Calculated properties

According to r2SCAN+D3(BJ), ordered Sb₂S₁.₅Te₁.₅ in C2/m, No. 12 (-2% biaxial strain in the (001) plane) has a distance from Te to its farthest first-shell neighbor of 3.078 Å and a lattice strain perpendicular to the (001) planes of 1.345 %.
According to r2SCAN, sylvanite AuAgTe₄ (-0.75% uniaxial strain along [010]) has a distance from Te to its farthest first-shell neighbor of 3.342 Å and an average transverse strain of 0.180 %.